{"compound": "Bi2ZrO4Cl2", "space_group": "I4/mmm", "method": "optB86b-vdW", "theoretical band gap [eV]": 2.43}
{"compound": "Cu6ZnGa", "space_group": "Fm-3m", "system": "(111) surface plane", "method": "RPBE", "adsorption energy of H by RPBE [eV]": -0.12, "adsorption energy of CH3 by RPBE [eV]": 1.35, "adsorption energy of H less that of CH3 by RPBE [eV]": -1.47}
{"compound": "Pt overlayer on Ni/Ru(0001) held at 200 °C", "method": "RPBE adsorption energies and vibrations in a desorption rate by detailed balance", "desorption temperature [K]": 207}
{"compound": "EuAl2Ge2", "space_group": "P-3m1", "system": "face: (0 0 1)", "method": "r2SCAN+rVV10, with faces that PET-OMat relaxed and DFT didn't", "formation energy of a 5 nm particle, from slabs that a learned potential alone relaxed [eV per atom]": -0.405}
{"compound": "CaMgPd6", "space_group": "P4/mmm", "method": "r²SCAN", "volume [Å³/atom]": 16.1}
{"compound": "Hf4Rh4Hg3", "space_group": "I4mm", "system": "(001) surface plane", "method": "r2SCAN+rVV10", "surface energy [J/m2]": 0.76}
{"compound": "AlIn3As4 at a strain of −1%", "method": "VASP (HSE06, coarse mesh)", "log10 of the direct electron Auger coefficient Cn [cm⁶/s]": -28.25, "height of the lowest X or L valley [eV]": 0.767}
{"compound": "SmLu2Pd2", "space_group": "R3", "system": "H at an interstitial site (H(i))", "method": "r²SCAN", "remark": "4f moments left out", "binding energy of one added H atom [eV]": 0.87, "volume that one added H atom takes up [Å³]": -1.7, "change of the cell's net moment with one H atom added [μB]": 0.00}
{"compound": "HoPdCu4", "space_group": "Cmmm", "method": "r²SCAN", "formation energy [eV/atom]": -0.35}
{"compound": "strained hexagonal BN (ε = (0, +1.4)%) with C impurities at (0,0), (1,0) and (1,1) on the boron sublattice and at (0,0), (1,0) and (2,1) on the nitrogen sublattice", "method": "Our DFT code (PBE)", "zero-phonon line [eV]": 1.998, "Huang-Rhys factor S": 2.06, "Stark dipole [D]": 13.3, "triplet above the ground state [eV]": 1.61}
{"compound": "YBi2O4I", "space_group": "P4/mmm", "system": "(001) surface, against: water", "method": "HSE06, with the vacuum from r2SCAN+rVV10", "ionisation energy by HSE06 [eV]": 7.12, "electron affinity by HSE06 [eV]": 4.76}
{"compound": "hydrogen-terminated (111) diamond surface strained by −1%", "method": "GGA-PBEsol", "remark": "counted from the hydrogen-terminated face", "added surface stress [N/m]": 0.000}
{"compound": "lead", "space_group": "Fm-3m", "system": "(20-1) surface plane", "method": "r²SCAN", "work function [eV]": 3.62, "measured": "Pb (Fm-3m): work function 3.97 eV (photoelectric)"}
{"compound": "yttrium oxybromide", "space_group": "P4/nmm", "method": "HSE06+D3", "magnetic moment [μB/atom]": 0.00}
{"compound": "TON-framework SiO2 containing 2 –CF2– bridges", "method": "PBE perturbation theory for the electronic part and Born charges, with r2SCAN-D4 force constants", "static permittivity": 3.55}
{"compound": "AgBe2InTe4", "space_group": "I-4", "method": "r²SCAN", "formation energy [eV/atom]": -0.39}